Simulation summary

Within r2SCAN, the (110) surface of MnFe3Ni2 in P4mm (8.0 Å film) (remark: doubtful: this method may have relaxed the cell to another structure than the given one) is found to have a surface energy per unit area of 2.07 J/m^2. Within HSE06, intermetallic MgPdGa (100) in Pnma, orthorhombic (11.6 Å thick film) (remark: doubtful: it includes the strain energy of another functional's geometry) is found to have a surface energy per unit area of 1.16 J/m^2. antimony oxysulfide (100) in Cmc21, orthorhombic (7.7 Å thick film) was studied in PBEsol, where its surface energy per unit area equals 0.30 J/m^2. Within PET-OMat-S (machine-learned potential), the (101) surface of Fe2Pt2Ni3 in I4/mmm (7.8 Å film) is found to have a surface energy per unit area of 2.19 J/m^2. Within PBEsol, intermetallic IrRhAl2 (110) in Fm-3m, cubic (10.5 Å thick film) is found to have a surface energy per unit area of 2.08 J/m^2. intermetallic MnFe2Ni (110) in P4mm, tetragonal (6.9 Å thick film) was studied in PBEsol (remark: doubtful), where its surface energy per unit area equals 3.01 J/m^2. Within HSE06, a (110)-oriented surface of MgNiN (magnesium nickel nitride) in P4/mmm, tetragonal (8.8 Å thick film) (remark: doubtful: it includes the strain energy of another functional's geometry) is found to have a surface energy per unit area of 0.79 J/m^2. Within r2SCAN, the (0001) surface of NiCu2Sn4 in R-3m (8.8 Å film) is found to have a surface energy per unit area of 0.79 J/m^2. Within HSE06, intermetallic La9Ga4 (101) in I4/m, tetragonal (4.7 Å thick film) (remark: doubtful: it includes the strain energy of another functional's geometry) is found to have a surface energy per unit area of 0.88 J/m^2. intermetallic Ag3Sn (100) in Imm2, orthorhombic (7.8 Å thick film) was studied in PBEsol, where its surface energy per unit area equals 0.83 J/m^2. Within LDA, intermetallic Au6Zn8Ga (0001) in R-3, rhombohedral (10.7 Å thick film) (remark: doubtful: it includes the strain energy of another functional's geometry) is found to have a surface energy per unit area of 1.32 J/m^2. intermetallic Hf3RhCo2 (010) in Cmmm, orthorhombic (13.4 Å thick film) was studied in MACE-MPA-0 (machine-learned potential), where its surface energy per unit area equals 1.76 J/m^2. Within HSE06, intermetallic BaSnBi2 (010) in Cmcm, orthorhombic (12.3 Å thick film) (remark: doubtful: it includes the strain energy of another functional's geometry) is found to have a surface energy per unit area of 0.41 J/m^2. intermetallic MnFe2Ni3 (100) in P4/nmm, tetragonal (3.5 Å thick film) was studied in LDA (remark: doubtful: it includes the strain energy of another functional's geometry), where its surface energy per unit area equals 3.14 J/m^2. The (100) surface of HfSnSe2Te2 in C2/m (18.6 Å film) was studied in WC (remark: doubtful: it includes the strain energy of another functional's geometry), where its surface energy per unit area equals 0.06 J/m^2. Within PET-OMat-S (machine-learned potential), intermetallic HfIr2Zn (110) in Fm-3m, cubic (6.6 Å thick film) is found to have a surface energy per unit area of 1.89 J/m^2. intermetallic CaMg5Ga2 (100) in Immm, orthorhombic (10.1 Å thick film) was studied in HSE06 (remark: doubtful: it includes the strain energy of another functional's geometry), where its surface energy per unit area equals 0.79 J/m^2. The (11-20) surface of CoNiCuAl2 in P3m1 (3.9 Å film) was studied in PET-OMat-S (machine-learned potential), where its surface energy per unit area equals 1.52 J/m^2. intermetallic Y3ScAg2 (110) in P4/mmm, tetragonal (5.0 Å thick film) was studied in mBEEF (remark: doubtful: it includes the strain energy of another functional's geometry), where its surface energy per unit area equals 0.90 J/m^2. intermetallic VIrGa (10-10) in P-62m, hexagonal (6.2 Å thick film) was studied in HSE06 (remark: doubtful: it includes the strain energy of another functional's geometry), where its surface energy per unit area equals 2.10 J/m^2. A (010)-oriented surface of BaAuBiSe3 (barium gold bismuth selenide) in P21/m, monoclinic (8.5 Å thick film) was studied in r2SCAN (remark: doubtful: it includes the strain energy of another functional's geometry), where its surface energy per unit area equals 0.24 J/m^2. Within LDA, intermetallic Mg4PdAl (100) in I422, tetragonal (6.7 Å thick film) (remark: doubtful: it includes the strain energy of another functional's geometry) is found to have a surface energy per unit area of 1.00 J/m^2. The (001) surface of CsAlSe2 in C2/c (11.1 Å film) was studied in PBEsol+D3 (remark: doubtful: it includes the strain energy of another functional's geometry), where its surface energy per unit area equals 0.58 J/m^2. A (010)-oriented surface of Fe3Si4 (iron silicide) in C2/m, monoclinic (3.6 Å thick film) was studied in HSE06 (remark: doubtful: it includes the strain energy of another functional's geometry), where its surface energy per unit area equals 1.42 J/m^2. Within HSE06, intermetallic Ni2Sn3 (0001) in R-3c, rhombohedral (10.9 Å thick film) (remark: doubtful: it includes the strain energy of another functional's geometry) is found to have a surface energy per unit area of 1.44 J/m^2. Within BEEF-vdW, the (001) surface of HfAs in Cmcm (10.9 Å film) is found to have a surface energy per unit area of 1.86 J/m^2. The (101) surface of ScMo2Al4 in I4/mmm (4.1 Å film) was studied in PBEsol, where its surface energy per unit area equals 1.82 J/m^2. The (110) surface of CaAuBi in F-43m (9.7 Å film) was studied in HSE06 (remark: doubtful: it includes the strain energy of another functional's geometry), where its surface energy per unit area equals 0.65 J/m^2. Within rev-vdW-DF2, intermetallic Nb2Pt3 (001) in Immm, orthorhombic (14.2 Å thick film) (remark: doubtful: it includes the strain energy of another functional's geometry) is found to have a surface energy per unit area of 2.79 J/m^2. Within EAM (force field), intermetallic Co2Cu2Al (001) in I4/mmm, tetragonal (14.2 Å thick film) is found to have a surface energy per unit area of 1.57 J/m^2. ordered In0.6Ga0.4Te (010) in C2/m, monoclinic (8.5 Å thick film) was studied in PBEsol, where its surface energy per unit area equals 0.31 J/m^2. intermetallic LaSc2Ga4 (100) in Immm, orthorhombic (8.1 Å thick film) was studied in vdW-DF-C09 (remark: doubtful: it includes the strain energy of another functional's geometry), where its surface energy per unit area equals 1.54 J/m^2.